{"compound": "tetragonal perovskite TiPbO3", "method": "r2SCANh", "computed min. direct gap [eV]": 3.365}